Calculations on Sc2ReSi2 [C2/m] with r²SCAN yield a calculated band gap of 0.00 eV.
With HSEsol, we obtain for Cs3Be2AsS2 [C2/m, No. 12] a volume of 28.8 Å³ per atom.
With r²SCAN, we obtain for Ba2Ca2MgSi2N6 [C2/c, No. 15] a volume of 15.3 Å³ per atom.
With r²SCAN, we obtain for the (01-13) surface of Sc5Ta3B4C6 [P3m1] a surface energy of 2.56 J/m².
With r²SCAN, we obtain for a Ba16W7ReO39N(0 0 1) slab [Cm, No. 8] (remark: may be polar) a surface energy of 0.51 J/m².
With r2SCANh, we obtain for Cu16AuB15S32 [P-4, No. 81] (remark: the magnetic order is undecided) a largest atomic moment of 0.17 μB and a magnetisation of 0.02 T.
Calculations on Cs2Sn2O3 [R-3m, No. 166] with HSE06 yield a calculated band gap of 1.71 eV.
With r²SCAN, we obtain for La2CoNi [Amm2] a volume of 24.1 Å³ per atom.
Calculations on CaHgCdF6 [P-6, No. 174] with r2SCAN+rVV10 yield a bulk modulus of 115 GPa.
Calculations on Ti5Ga2C3 [R-3m, No. 166] with r²SCAN yield a density of 5.32 g/cm³, an energy above competing phases of 0 meV/atom, a cohesive energy of 6.09 eV/atom and a states at Fermi level of 0.29 per eV per atom.
Calculations on the (0001) surface of Nb14Pd7Mo8Se8S32 [R3m] with r²SCAN yield a surface energy of 0.21 J/m².
Calculations on LiCaH3 [P63/mmc] with r2SCAN+rVV10 yield a density of 1.36 g/cm³, an energy above competing phases of 72 meV/atom and a cohesive energy of 2.71 eV/atom.
Calculations on CsRbV2F6 [P63/mmc, No. 194] with r2SCAN+U yield a bulk modulus of 36 GPa.
Calculations on Ti13Se12S14 [P-3m1, No. 164] with LDA yield a bulk modulus of 52 GPa.
Calculations on Mo6AlSi [Pm-3] with r²SCAN yield a density of 8.82 g/cm³, an energy above competing phases of -6 meV/atom, a cohesive energy of 5.56 eV/atom and a states at Fermi level of 0.48 per eV per atom.
Calculations on NbO(AsO4) [Cc, No. 9] with HSE06 yield a calculated least direct gap of 5.06 eV.
Calculations on tri-α-PbO2-type ZnTa2O6 with G0W0 with spin-orbit coupling yield a calculated band gap of 5.95 eV. In experiments on it, the band gap is 4.36 eV.
Calculations on ZnSiN2 [P41212] with r²SCAN yield a density of 4.75 g/cm³, an energy above competing phases of 46 meV/atom and a cohesive energy of 4.85 eV/atom.
Calculations on FeIr3 [Pm-3m, No. 221] with r²SCAN yield a volume of 13.8 Å³ per atom.
Calculations on a Co4NiPt(0 0 1) slab [C2, No. 5] with r²SCAN yield a surface energy of 1.61 J/m².
With the study of adsorption in HSE06+D4 (starting from r2SCAN's structures), we obtain for a SiC(1 1 0) slab [I4cm, No. 108] (slab: large) an adsorption energy of H by HSE06+D4 of -1.93 eV.
Calculations on BaNi4O8 [R-3m] with HSE06 yield a net moment of 0.00 μB per atom.
With HSE06 without dispersion (on r2SCAN+rVV10's structures), we obtain for SnTe [Pnma, No. 62] (scheme: MBD-FI, parts: layers) an exfoliation energy in HSE06 without a dispersion term of 9.6 meV/Å².
With r2SCAN+rVV10, we obtain for IrTl [P4/mmm, No. 123] a volume of 17.7 Å³ per atom.
With r2SCAN+rVV10, against HSE06's band edges, we obtain for C on N's site in Ga2AlN3 [Cmc21] a defect's donor level, below the conduction-band bottom of 3.38 eV, a defect's acceptor level, above the valence-band top of 1.23 eV, a defect's deepest level, from the nearer band edge of 1.23 eV, a peak energy of the acceptor's emission of 2.23 eV and a defect's classical barrier to capture of 2.52 eV.
With r2SCAN+rVV10, we obtain for a RbNa2BiTe3(1 1 1) slab [P213, No. 198] a surface energy of 0.34 J/m².
With r2SCAN+rVV10, we obtain for Cs2AuTl2In3Ga [Imm2, No. 44] a net moment of 0.00 μB per atom.
With r2SCAN+rVV10, we obtain for CsRu4GaAl2Ge [P4/nmm, No. 129] an energy of formation of -0.36 eV per atom.
With r²SCAN, we obtain for W3Si8N14 [P-6m2, No. 187] a density of 6.03 g/cm³, an energy above competing phases of 73 meV/atom and a cohesive energy of 6.19 eV/atom.
With r²SCAN, we obtain for the (20-1) surface of Zr5Ge2 [C2/c] a work function of 3.83 eV.
Calculations on kyanite-type Al2GeO5 [P-1] with HSE06 yield a volume of 9.7 Å³ per atom.
With r²SCAN, we obtain for the (310) surface of Sr4Ag2O5 [C2/m] an ionization potential of 3.79 eV.